DFT results

compound, symmetry, case, functional, result
ZnInGaSe₄, I4̄, "temperature: 300, mass of: Zn, mass: 300.0", "Boltzmann equation in r2SCAN+rVV10, with Zn's mass set to 300", "wave-like tunneling fraction of the lattice thermal conductivity at 300 K from the Boltzmann transport equation in r2SCAN with the mass of one element altered 0.97 %; r2SCAN BTE 4ph share of heat-carrying phonon scattering at T = 300 K with mass substitution on one element 7.6 %; mean free path above which phonons carry half of the heat at 300 K (Boltzmann transport equation, r²SCAN, altered mass for one element) 149.1 nm; r2SCAN phonon thermal conductivity in the a direction at 300 K from Boltzmann transport theory with one element's mass artificially altered 4.56 W/mK; κ_L along b at 300 K (r2SCAN, phonon BTE, modified mass for one element) 4.56 W/mK; phonon thermal conductivity in the c direction at 300 K from the BTE with r2SCAN force constants and one element assigned a different mass 4.24 W/mK"
K₅CuI₄, I4/mmm, -, r2SCAN+rVV10, average volume per atom 42.1 Å³/atom